Simulation summary

crystal, space group, method, result
AlGeO3, P-31m, r2SCAN0, calculated Eg (direct) 6.47 eV; mass density 4.29 g/cm³; ΔE vs. competing phases 24 meV per atom
LaLuSc2O6, Pmc2_1, DFT-r2SCAN, calculated Eg (direct) 4.80 eV
Cs5SnAs2P, P2_1/c, DFT-HSE06, calculated Eg (direct) 1.36 eV; calculated band gap in the presence of spin-orbit coupling 1.15 eV
Ca2FeOsO6, P2_1/c, r2SCANh, calculated Eg (direct) 2.24 eV; calculated band gap in the presence of spin-orbit coupling 1.92 eV; mass density 6.16 g/cm³; ΔE vs. competing phases 28 meV per atom